Simulation summary

compound	case	method	remark	band center of the majority-spin V d impurity band in the conduction band relative to E_VBM [eV]	minimum energy of the spin-majority V d level in the CB, measured from the valence band maximum [eV]	majority-spin V d band top in the conduction band, referenced to the valence band maximum [eV]	majority-channel occupation of the conduction-band V d level [%]	V site-projected fraction of the majority-channel V d-like CB states [%]
Si:V (Fd-3m, [V] = 7.7×10²⁰ cm⁻³, 1.56% of Si sites)	periodic dopants in charge state q = 0, undoped lattice parameters from r2SCAN, w/o SOC	TASK on r2SCAN geometries	not checked against measurements; its carriers are neither clearly free nor bound; the valence band edge is ill-defined	1.39	1.10	1.92	0.0	50